* SmTl9 (C2/m): r2SCAN meta-GGA volume per atom 29.3 Å^3/atom
* Ag3F8 (#2): HSE06 hybrid DFT ΔHf -1.03 eV/atom
* Cs2O (#227): r2SCAN+rVV10 total magnetic moment per atom 0.00 μ_B/atom
* V2SiC (P63/mmc): r2SCAN meta-GGA ΔHf -0.59 eV/atom
* NiSe (#129): r2SCAN+rVV10 computed band gap 0.00 eV
* Ti9N (#193): r2SCAN meta-GGA theoretical density 4.63 g cm⁻³, formation energy with respect to competing phases 18 meV/atom, atomisation energy per atom 5.11 eV/atom, DOS at EF 0.73 per eV per atom
* CaThO3 (#62): r2SCAN meta-GGA volume per atom 15.8 Å^3/atom
* Ti2N2BrCl (#59), gap: HSE06, wavelength: 589, thickness: 500: an independent-particle absorption spectrum (r2SCAN+D3, shifted to HSE06's gap) computed blueshift of the optical absorption onset from the electronic band gap 0.38 eV, variation of the optical absorption onset with polarisation 1.60 eV, optical absorption coefficient α at 589 nm 5.26 per μm, maximum theoretical power conversion efficiency (PCE) of a solar absorber layer 500 nm thick 21.8 %